crystal, theory, remark, "E_sub (Pd replacing Si, solid Pd and Si as references) [eV]", segregation energy relative to the equivalent site 4.2 Å below the surface (negative if this site is favored) [eV]
Pd substituting for one Si atom at a depth of 1.9 Å in Si-terminated TaSi2(10-12), rev-vdW-DF2, this method missed its lab check on pure metals, 1.03, -0.16